Crystal  Space group  Case  Functional  Remark  Result
wurtzite AlN  P63mc  Si_Al–Li_Al pair, charge -1, atom: Li with 4 N at 2.00 to 2.10 Å, part of the defect  PBEsol ΔSCF on r²SCAN geometries  such values missed their lab check, which had only other elements  Li 1s core-level binding energy shift relative to substitutional Li on the Al site in charge state -2 0.61 eV
zincite (OZn)  -  Li_i–Cu_Zn pair, charge 0, atom: Li with 4 O at 1.86 to 2.17 Å, 1 Cu at 2.20 Å and 3 Zn at 2.44 to 2.61 Å, part of the defect  r²SCAN ΔSCF  such values missed their lab check, which had only other elements  Li 1s core-level binding energy shift relative to substitutional Li on the Zn site in charge state -1 0.94 eV; Li 1s BE shift due to initial-state effects, relative to the Li-on-Zn defect at q = -1 1.37 eV; final-state contribution to the Li 1s core-level shift relative to Li on the Zn site in charge state -1 -0.43 eV